## Nb3W [Fm-3m]
PBE results
remark: doubtful: it includes the strain energy of another functional's geometry
mixing enthalpy (reference states: Nb and W, both in space group Im-3m): -24.51 meV atom⁻¹